Task: estimate the HSE06 hybrid DFT result for monoclinic InTaOBr4 (C2, #5).
Answer: computed band gap 1.44 eV

Task: estimate the r2SCAN+rVV10 result for trigonal Ag2SnBr6 (P-31m, #162).
Answer: computed band gap 0.00 eV

Q: What does HSE06 hybrid DFT give for monoclinic CuAuH2S2 (P2/c, #13)?
A: The computed band gap is 2.40 eV.

Q: What does HSE06 hybrid DFT give for hexagonal Ba2B3S6Cl (P-6, #174)?
A: The computed band gap is 3.41 eV.

Q: What does r2SCAN meta-GGA give for orthorhombic NaRhGeO4 (Pnma, #62)?
A: The computed band gap is 2.08 eV.

Task: estimate the HSE06 hybrid DFT result for monoclinic CuZn4Te4Br (Cm, #8).
Answer: computed band gap 2.19 eV

Q: What does r2SCAN meta-GGA give for RbZrS2 (P63/mmc)?
A: The computed band gap is 0.00 eV.

Q: What does HSE06 hybrid DFT give for rhombohedral Re3SnAs6 (R-3m, #166)?
A: The computed band gap is 0.91 eV.